Calculated properties

| crystal | space group | method | heat of formation [eV/atom] | measured |
|---|---|---|---|---|
| USc$_6$C$_6$ | P1 | r²SCAN | -0.58 | - |
| BaCdO | P4/nmm | r²SCAN | -1.74 | - |
| Ba$_3$Ga$_3$Ge$_2$NbO$_{14}$ | P321 | r²SCAN | -2.55 | - |
| AgIn26As26I | R3m | PBEsol | -0.18 | - |
| lanthanum disilicate | P$\bar{1}$ | r²SCAN | -3.43 | - |
| Sr2CaNiCu2 | Cmcm | r²SCAN | -0.03 | - |
| PdHfS2 | P3m1 | r²SCAN | -1.21 | - |
| Al$_2$Ge$_5$O$_{13}$ | C2/c | r2SCAN+rVV10 | -2.24 | - |
| Pb$_2$BiO$_2$I$_2$F | P4/nmm | r2SCAN+rVV10 | -1.35 | - |
| N-Nb2O5 | C2/m | r²SCAN | -2.90 | Nb2O5 (phase not stated): formation enthalpy = -2.82 eV/atom (298 K, combustion calorimetry) |
| Tl2Ti2O5 | C2/m | r2SCAN+U+rVV10 | -2.43 | - |
| Rb4V2O7 | P-3m1 | r²SCAN | -2.39 | - |
| Tl4WO5 | I4 | r2SCAN+U | -1.42 | - |
| H-phase Ti$_2$CS | - | r²SCAN | -1.43 | - |
| Sc$_4$Sn$_3$O$_{12}$ | P$\bar{1}$ | r²SCAN | -2.88 | - |
| Ni9Cu3Ge4Si2 | P-62m | r²SCAN | -0.25 | - |
| MgCoGa | P4/nmm | r²SCAN | -0.02 | - |
| Zn2SiO4 | R-3 | r2SCANh | -2.30 | formation enthalpy = -1645 kJ/mol, or -2.4352 eV/atom (willemite, 298 K) |
| Sc$_2$In$_2$S | R$\bar{3}$m | r²SCAN | -1.03 | - |
| AgSc18Ga5O36 | P-1 | HSE06 | -3.17 | - |
| CaAl$_2$Te$_4$ | R$\bar{3}$m | optB88-vdW | -0.79 | - |
| Sr23LaBiTe7O48 | P-1 | r2SCANh | -2.55 | - |
| CaMnP4O12 | C2/c | r2SCAN+U | -2.62 | - |
| Na$_2$Cd$_2$S$_3$ | R$\bar{3}$m | HSE06+D3 | -0.87 | - |
| Nb4Ni14TlSb2 | I4/mmm | r²SCAN | -0.22 | - |
| Ce$_4$Tc$_7$Ge$_6$ | Im$\bar{3}$m | PBEsol | -0.46 | - |
| Ra2GeO4 | C2/m | r²SCAN | -2.58 | - |
| Ba$_4$Mn$_4$MoO$_3$(PO$_4$)(P$_2$O$_7$)$_3$ | P1 | r2SCAN+U | -2.72 | - |
| CaMg$_9$Si$_{10}$As$_{20}$ | C2 | r²SCAN | -0.43 | - |
| B$_5$C$_2$N$_5$ | Pmma | r²SCAN | -1.09 | - |
| Be3ScN3 | P-31m | r²SCAN | -1.35 | - |
| Cd$_3$I$_5$ | C2/m | r2SCANh | -0.71 | - |